Simulation summary

At the LDA level, Sr-doped polar orthorhombic ZrO$_2$ (Pca2₁) with Sr on 3.12% of cation sites and charge-compensating vacancies on 1.56% of O sites ((001) film at +1% biaxial strain, one quasi-random Zr31SrO63 cell) (remark: not checked against measurements) shows a mean static permittivity (at fixed strain) of 25.7, a static permittivity normal to the film (at fixed strain) of 27.3, a mean optical permittivity of 5.43, a static permittivity along the long axis a (at fixed strain) of 22.2, a static permittivity along b (at fixed strain) of 27.7 and a static permittivity along the polar axis c (at fixed strain) of 27.3.
At the ωB97M-V//ωB97X-D3(BJ) level, dissociative electron capture by gaseous VO(OH)$_3$ to form the VO(OH)$_2$⁻ anion and neutral OH (remark: not checked against measurements; unsure, as CCSD(T) disagrees) shows a thermochemical threshold energy at 0 K of 2.48 eV.
At the RPBE//rev-vdW-DF2 level, the reaction iPr-dad* → CH3CH(CH3)NCHCNCH(CH3)CH3* + H* on Si-terminated CoSi2(111) (iPr-dad: 1,4-diisopropyl-1,4-diazabutadiene) (remark: the barrier may be too low, as DFT didn't follow the whole path) shows an activation barrier from the adsorbed reactant of 0.21 eV and an energy of the transition state relative to the gas-phase reactant of -0.05 eV.
At the HSE06 (relaxed in HSE06) level, self-trapped holes (a peroxide at charge +2) in amorphous In-Ga oxide (In:Ga = 1:2) (on atoms within a few Å of an O site at the top of the valence band, originally bonded to Ga at 1.81 Å, Ga at 1.86 Å) (remark: a learned potential made the glass; not checked against measurements, and a related check on crystals missed; one site in one model) shows a transition level below conduction band (+2/0) of 1.87 eV, a transition level below conduction band (+2/+1) of 1.63 eV, a transition level below conduction band (+1/0) of 2.10 eV, a transition level above valence band (+2/0) of 0.97 eV, a transition level above valence band (+2/+1) of 1.21 eV and a transition level above valence band (+1/0) of 0.74 eV.